Ru-Cu-Zn compound RuCu3Zn4 (#123), neutral V_Ru center, supercell size: 32 atoms, reference: pure elements
functional: PBEsol
ΔE_f: 0.5 eV